Computed values

r2SCAN+rVV10 gives the band of the C-H stretch of CH3 bonded to N (the lower in wavenumber of 2 such; 2 modes per cell) at the reacting site after the step O-H* + SiMe2(NMe2)2 → O-SiMe(NMe2)2* + CH4 on amorphous SiO2 with 4.1 OH per nm² (1.5 nm² cell) (remark: such values missed their lab check in r2SCAN+rVV10; one small patch, and a learned potential made the glass; the product may have lower forms) a lowest harmonic frequency in the band of 2931 cm-1 and an ω_harm (highest mode of the band) of 2954 cm-1.
r2SCAN+rVV10 gives the band of the antisymmetric C-H stretch of CH3 bonded to Si (6 modes per cell) at the reacting site after the step Ge-H* + SiMe3(NMe2) → Ge-SiMe3* + HNMe2 on Ge(100)-(2×1), with one H on each dimer atom (1.3 nm² cell) (remark: the product may have lower forms) a lowest harmonic frequency in the band of 3084 cm-1, an ω_harm (highest mode of the band) of 3107 cm-1, a harmonic frequency ω seen with the IR field perpendicular to the surface plane of 3087 cm-1 and a harmonic frequency for in-plane polarization of 3099 cm-1.
r2SCAN+rVV10 predicts that the band of the antisymmetric deformation of CH3 bonded to N (4 modes per cell) at the reacting site after the step O-H* + SiMe2(NMe2)2 → O-SiMe2(NMe2)* + HNMe2 on hydroxylated m-HfO2(-111) with 2.3 terminal and 2.3 bridging OH groups per nm² (1.3 nm² cell) (remark: such values missed their lab check in r2SCAN+rVV10; the product may have lower forms) has a lowest harmonic frequency in the band of 1476 cm-1 and an ω_harm (highest mode of the band) of 1508 cm-1.
r2SCAN+rVV10 gives the band of the Si-H stretch of SiH bonded to three Si (2 modes per cell) at the reacting site before the step SiH2Cl2(g) → SiH2Cl* + Cl* (at two bonded surface atoms (bare Si and bare Si)) on Si(110) surface with all other sites capped by H (1.3 nm² cell) a lowest harmonic frequency in the band of 2140 cm-1 and an ω_harm (highest mode of the band) of 2155 cm-1.
r2SCAN+rVV10 gives the band of the rock of NH2 bonded to Si (6 modes per cell) on β-Si3N4(10-10) functionalized with NH2 at 4.5/nm² and NH at 4.5/nm² (1.3 nm² cell) (remark: such values missed their lab check in r2SCAN+rVV10) a lowest harmonic frequency in the band of 928 cm-1 and an ω_harm (highest mode of the band) of 945 cm-1.
r2SCAN+rVV10 predicts that the band of the bend of OH bonded to three Al (the higher in wavenumber of 2 such; 5 modes per cell) on hydroxylated α-Al2O3(1-102) slab bearing 4.1 terminal and 4.1 bridged OH per square nanometer of surface (1.2 nm² cell) (remark: such values missed their lab check in r2SCAN+rVV10) has a lowest harmonic frequency in the band of 1239 cm-1 and an ω_harm (highest mode of the band) of 1265 cm-1.
r2SCAN+rVV10 gives the band of the antisymmetric C-H stretch of CH3 bonded to C (6 modes per cell) at the reacting site after the step N-H* + Hf(NEtMe)4 → N-Hf(NEtMe)3* + HNEtMe on AlN(10-10) with 1 ML NH2 atop surface Al and 1 ML H atop surface N (one per site) (0.9 nm² cell) (remark: noisy force constants; the product may have lower forms) a lowest harmonic frequency in the band of 3078 cm-1 and an ω_harm (highest mode of the band) of 3102 cm-1.